- orthorhombic Al₅Ni₃CoRu (Amm2, orthorhombic): PBE formation energy -0.66 eV atom⁻¹
- SnHfGeSiO8 (P2): PBE G_H 95.12 GPa, Young's modulus (Voigt–Reuss–Hill average) 247.8 GPa, highest Gamma-point phonon wavenumber of the calculated cell 762.5 cm-1, formation energy referenced to the P2 phases of SnGe₂SiO₈ and SnHf₂SiO₈ 36.76 meV per atom, Poisson's ratio from the Hill-averaged bulk and shear moduli 0.303, aggregate compressional wave velocity V_P 6.973 km/s
- trigonal TaSSe (P3m1, trigonal), I at the Se position (I(Se)) (site 4 of 4), on 1 of 12 sublattice sites: LDA (remark: doubtful: it includes the strain energy of another functional's geometry) substitutional energy -0.41 eV
- orthorhombic Ge₂SnSiO₈ (Pmmm, orthorhombic): r²SCAN (remark: doubtful: it includes the strain energy of another functional's geometry) formation energy -2.04 eV atom⁻¹
- tetragonal Si₂GeSn (P4̄m2, tetragonal), Ga at the Sn position (Ga(Sn)), 1-in-8 doping, with +2% equibiaxial strain parallel to (001): MACE-MPA-0 (machine-learned potential) substitutional energy -0.03 eV
- CuAu-ordered GaAlN2 (P-4m2), neutral Li interstitial, 32-atom cell, from the pure elements: MACE-MPA-0 (machine-learned potential) defect formation energy 0.61 eV
- cubic K₄ICl₃ (Pm3̄m, cubic): PBE+SOC V/N 36.5 Å^3/atom
- cubic Bi₃Fe₄V₄Sb (P4̄3m, cubic): PBEsol (remark: doubtful: the gap is so narrow that the bands may be inverted) conduction-band effective mass 0.57 m_0
- triclinic SiSn (P1, triclinic), P at the Si position (P(Si)) (site 4 of 4), on 1 of 16 sublattice sites: r²SCAN a-axis lattice constant 4.234 angstrom, length of lattice vector b 7.289 angstrom, c-axis lattice parameter 7.431 angstrom, mean distance between the dopant and its 4 nearest neighbours 2.591 angstrom, lattice volume change on a per-atom basis 0.054 %
- Cu₄Pt, (001)-oriented slab, around 13 Å thick, {110} surface in the parent cubic setting, substitutional Ni on the outermost Cu sites: PBE workfunction 4.23 eV
- oP10-iron tetraboride(0 1 0) surface, 5.3 Å thick film: LDA N(E) within ~0.2 eV of E_F 0.490 states/eV per atom
- orthorhombic WTaC₂ (Pmm2, orthorhombic), neutral Ta-site vacancy (V(Ta)), 32-atom simulation cell, with respect to the elemental phases: r²SCAN defect formation energy 5.00 eV
- tetragonal Hf₂MgN₃I (P4/mmm, tetragonal): PBE a-axis lattice constant 3.169 angstrom, c-axis lattice parameter 10.61 angstrom
- trigonal PtSeTe (P3m1, trigonal), Sb at the Te position (Sb(Te)), doped with 11.1% antimony: PBEsol (remark: doubtful) N(E) within ~0.4 eV of E_F 0.308 states/eV per atom
- cubic FeAl(1 1 0) surface (Pm3̄m, cubic), 8.0 Å thick film: PBE N(E) within ~0.2 eV of E_F 0.927 states/eV per atom, spin polarization ratio near the Fermi energy -56.47 %, maximum spin magnetic moment on a single atom 2.043 μB
- monoclinic indium pyrosilicate(1 1 0) surface (C2/m, monoclinic), 15.6 Å thick film: PBEsol mean nearest-neighbour distance 1.723 angstrom, slab thickness between the outermost nuclei 14.70 angstrom, separation of the closest pair of atoms 1.617 angstrom
- monoclinic CrMoSi₂ (P2₁, monoclinic): PET-OMat-S (machine-learned potential) bulk elastic modulus 185 GPa
- chalcopyrite CuAlS2 (I-42d), (110) surface, 3.8 Å film: PET-OMAD-S+D3(BJ) (machine-learned potential) γ_surf 0.73 J/m2
- hcp titanium(0001) surface, 16.2 Å thick film: PBE theoretical bandgap energy 0.00 eV [experimental value: bulk Ti (P63/mmc): band gap 0 eV (a metal, no gap)]
- rhombohedral Al₂Ga₂InAs₅ (R3m, rhombohedral): PET-OMAD-S (machine-learned potential) G_H 32.65 GPa, Young's modulus (Voigt–Reuss–Hill average) 83.37 GPa, Poisson's ratio from the Hill-averaged bulk and shear moduli 0.277, empirical Vickers hardness estimate 4.930 GPa, aggregate compressional wave velocity V_P 4.719 km/s, S-wave velocity of the polycrystalline material 2.622 km/s
- trigonal Zn₂BeS₂Se(112̄0) surface (P3m1, trigonal), 3.7 Å thick film: HSE06@PBE theoretical smallest valence-to-conduction band gap at the same k-point 4.300 eV
- Sr11In3Al4 (Fm-3m), neutral Sr vacancy (14-fold site), 36-atom cell: PBEsol N(E) within ~0.4 eV of E_F 0.732 states/eV per atom
- rock salt strontium monoxide(1 1 0) surface (Fm3̄m, cubic), 7.2 Å thick film: r²SCAN ionization potential 3.25 eV
- rhombohedral AsPI₆ (R3, rhombohedral): LDA hole eff. mass (directional harmonic avg.) 0.819 m_0, G_H 11.62 GPa, Young's modulus (Voigt–Reuss–Hill average) 28.91 GPa, highest Gamma-point phonon wavenumber of the calculated cell 254.2 cm-1, formation energy referenced to the R3̄ phases of PI₃ and AsI₃ 1.175 meV per atom, Poisson's ratio from the Hill-averaged bulk and shear moduli 0.244
- tetragonal ditantalum silicide(1 0 1) surface (I4/mcm, tetragonal), 7.7 Å thick film: LDA N(E) within ~0.2 eV of E_F 0.795 states/eV per atom
- orthorhombic HfSnPbCaO₆ (Pmm2, orthorhombic): PBE V/N 14.1 Å^3/atom
- rhombohedral Al₂Ga₃As₅ (R3m, rhombohedral): r²SCAN (remark: doubtful: it includes the strain energy of another functional's geometry) formation energy -0.53 eV atom⁻¹
- tetragonal PbSnSeTe(1 0 0) surface (P4/nmm, tetragonal), 8.8 Å thick film: PBE ionization potential 4.38 eV
- orthorhombic W₃VTa₂(0 1 0) surface (Cmmm, orthorhombic), 4.5 Å thick film: PBEsol N(E) within ~0.2 eV of E_F 1.313 states/eV per atom
- orthorhombic Ni₂Pd(0 1 0) surface (Immm, orthorhombic), 3.5 Å thick film: PBEsol net spin moment 0.62 μB per atom
- NiSi2 (Fm-3m), (110) surface, 3.8 Å film: PBE γ_surf 1.20 J/m2
- cubic RuTiTe (F4̄3m, cubic): PBEsol theoretical bandgap energy 0.74 eV